| formula | case | functional | remark | Et − Ev (+3/+2), a-InGaZnO4 [eV] |
|---|---|---|---|---|
| N on O's site near the interface of amorphous SiO2 on amorphous InGaZnO4 | 6.5 Å into the amorphous InGaZnO4 from interface 1 | hybrid DFT (HSE06) | one site in one model; a metastable level; the glass itself may hold the carrier; includes a wider rearrangement of the stack; an unsure charge correction; this method missed its lab check | 2.25 |